Computed values

r2SCAN meta-GGA predicts that Al2O3: α-Al2O3 with 1 N added and 3 O removed, in charge state +1, structure 20fed7 has an energy relative to the initial configuration of -0.31 eV.